Calculations on Fe$_{2}$Co$_{2}$Si (R$\bar{3}$m) (using the Fe$_{2}$Co$_{2}$Al cell parameters) with LDA yield a DOS near E$_{F}$ (about ±0.2 eV) of 0.755 states/eV per atom, a DOS spin polarization near E$_{F}$ of -27.66 %, a maximum spin magnetic moment on a single atom of 2.241 μB, a magnetocrystalline anisotropy energy (MAE, easy axis positive) of 0.077 meV per atom, a K$_{u}$ of 1.149 MJ/m³ and an orbital moment of the most magnetic element of 0.049 μB. Calculations on Mn2FePtPd2 (P4mm) with MS-PBEl (remark: not the ground state) yield a DOS near E$_{F}$ (about ±0.2 eV) of 0.533 states/eV per atom, a DOS spin polarization near E$_{F}$ of -52.65 % and a maximum spin magnetic moment on a single atom of 4.088 μB. Calculations on IrNi$_{4}$ (I4/mmm) with PBEsol yield a DOS near E$_{F}$ (about ±0.2 eV) of 1.749 states/eV per atom, a DOS spin polarization near E$_{F}$ of -35.84 %, a maximum spin magnetic moment on a single atom of 0.581 μB and an orbital moment of the most magnetic element of 0.033 μB. Calculations on Sc$_{2}$Ga$_{3}$ (Immm) (+0.5% isotropic strain within the (100) plane) with r2SCAN yield a DOS near E$_{F}$ (about ±0.2 eV) of 0.652 states/eV per atom, a total energy per atom referenced to zero strain of 0.333 meV per atom and an average in-plane stress (tensile positive) of 0.853 GPa. Calculations on SrCuO2 (Cmcm) with OFR2 yield a DOS near E$_{F}$ (about ±0.2 eV) of 0.581 states/eV per atom, a DOS spin polarization near E$_{F}$ of -8.87 % and a maximum spin magnetic moment on a single atom of 0.372 μB. With WC, we obtain for A15 trichromium silicide (+3% isotropic strain within the (001) plane) a DOS near E$_{F}$ (about ±0.2 eV) of 0.718 states/eV per atom. With HSE06, we obtain for RuZrNbN$_{2}$ (R3m) a DOS near E$_{F}$ (about ±0.2 eV) of 0.404 states/eV per atom. Calculations on Ti2Cu3 (P4/nmm) with r2SCAN+D3(BJ) yield a DOS near E$_{F}$ (about ±0.2 eV) of 0.334 states/eV per atom, a DOS spin polarization near E$_{F}$ of -2.25 % and a maximum spin magnetic moment on a single atom of 0.350 μB.